{"compound": "rock-salt PbTe", "method": "PBEsol", "lattice constant a [Å]": 6.442, "density [g/cm³]": 8.318, "mean distance to the nearest neighbour [Å]": 3.221, "mean distance from Pb to its 6 nearest neighbours [Å]": 3.221, "experiment": "a = 6.46 Å (single crystal, 300 K), density 8.16 g/cm³ (300 K)"}
{"compound": "zinc-blende CdS", "system": "ε_[111] = +3.6%, uniaxial", "method": "PBEsol", "lattice constant a [Å]": 5.862, "density [g/cm³]": 4.772, "mean distance to the nearest neighbour [Å]": 2.535, "shortest distance from S to its first shell of neighbours [Å]": 2.535, "longest distance from S to its first shell of neighbours [Å]": 2.552, "mean transverse strain [%]": -1.097, "experiment": "unstrained CdS (cubic, F-43m): density 4.82 g/cm³; unstrained CdS (β (cubic), F-43m): a = 5.818 Å"}
{"compound": "Hf3 N4 Zr1", "space_group": "P6̄m2, #187", "method": "PBEsol", "lattice constant a [Å]": 3.136, "lattice constant c [Å]": 10.81, "density [g/cm³]": 12.31, "mean distance to the nearest neighbour [Å]": 2.255}
{"compound": "white tin (Sn)", "system": "+4.5% (001) biaxial strain", "method": "PBEsol", "lattice constant a [Å]": 6.087, "lattice constant c [Å]": 3.082, "density [g/cm³]": 6.904, "mean distance to the nearest neighbour [Å]": 3.082, "shortest distance from Sn to its first shell of neighbours [Å]": 3.082, "longest distance from Sn to its first shell of neighbours [Å]": 3.140, "experiment": "unstrained Sn (A5, I41/amd): density 7.3 g/cm³ (298 K); unstrained Sn (β, I41/amd): a = 5.831, c = 3.182 Å"}
{"compound": "As1 Fe1 Na1", "space_group": "P4/nmm, #129", "method": "PBEsol", "lattice constant a [Å]": 3.867, "lattice constant c [Å]": 6.845, "density [g/cm³]": 4.987, "mean distance to the nearest neighbour [Å]": 2.526, "experiment": "a = 3.945, c = 6.997 Å (tetragonal, above structural transition at 52 K)"}
{"compound": "Au", "space_group": "Im3̄m, #229", "method": "PBEsol", "lattice constant a [Å]": 3.242, "density [g/cm³]": 19.20, "mean distance to the nearest neighbour [Å]": 2.807, "mean distance from Au to its 8 nearest neighbours [Å]": 2.807, "experiment": "Au (Fm-3m): density 19.32 g/cm³ (cast)"}
{"compound": "Ge1 Si1 Sn2", "space_group": "P4̄m2, #115", "system": "+1.2% (001) biaxial strain", "method": "r2SCAN", "lattice constant a [Å]": 4.345, "lattice constant c [Å]": 6.000, "density [g/cm³]": 4.957, "mean distance to the nearest neighbour [Å]": 2.633, "shortest distance from Si to its first shell of neighbours [Å]": 2.625, "longest distance from Si to its first shell of neighbours [Å]": 2.625}
{"compound": "C1 Si1", "space_group": "P3m1, #156", "system": "ε_[11̄00] = +2%, uniaxial", "method": "PBEsol", "lattice constant a [Å]": 3.127, "lattice constant c [Å]": 7.822, "density [g/cm³]": 3.052, "mean distance to the nearest neighbour [Å]": 1.800, "shortest distance from Si to its first shell of neighbours [Å]": 1.888, "longest distance from Si to its first shell of neighbours [Å]": 1.925, "experiment": "unstrained C1 Si1 (alpha, wurtzite, P63mc): density 3.21 g/cm³ (300 K)"}
{"compound": "beta-cristobalite SiO₂", "space_group": "I4̄2d, #122", "method": "PBEsol", "lattice constant a [Å]": 5.001, "lattice constant c [Å]": 7.353, "density [g/cm³]": 2.170, "mean distance to the nearest neighbour [Å]": 1.621, "experiment": "a = 5.07, c = 7.17 Å (β-cristobalite); SiO2 (amorphous, fused quartz): density 2200 kg/m³, or 2.2 g/cm³ (298 K)"}
{"compound": "fluorite-type PtGa₂", "space_group": "Fm3̄m, #225", "method": "PBEsol", "lattice constant a [Å]": 5.922, "density [g/cm³]": 10.70, "mean distance to the nearest neighbour [Å]": 2.564, "shortest distance from Ga to its first shell of neighbours [Å]": 2.564, "longest distance from Ga to its first shell of neighbours [Å]": 2.564, "experiment": "a = 5.91 Å (C1 (fluorite or antifluorite type))"}
{"compound": "cubic InP", "space_group": "F4̄3m, #216", "system": "-0.75% (111) biaxial strain", "method": "PBEsol", "lattice constant a [Å]": 5.854, "density [g/cm³]": 4.829, "mean distance to the nearest neighbour [Å]": 2.533, "shortest distance from In to its first shell of neighbours [Å]": 2.533, "longest distance from In to its first shell of neighbours [Å]": 2.541, "strain normal to the (111) plane [%]": 0.466, "experiment": "unstrained InP (cubic, F-43m): a = 5.87 Å (single crystal), density 4.79 g/cm³"}
{"compound": "Ag2 Au1 In1", "space_group": "P3̄m1, #164", "method": "PBEsol", "lattice constant a [Å]": 3.019, "lattice constant c [Å]": 9.232, "density [g/cm³]": 12.02, "mean distance to the nearest neighbour [Å]": 2.867}